Crystal & Symmetry & Theory & Partial DOS of Cr 3d states at E$_{F}$ per eV and Cr atom & Partial DOS of Rh 4d states at E$_{F}$ per eV and Rh atom & Partial DOS of Ir 5d states at E$_{F}$ per eV and Ir atom \\
\hline
IrRh$_{2}$Cr & Ama2 & DFT-r2SCAN & 1.05 & 0.86 & 0.69 \\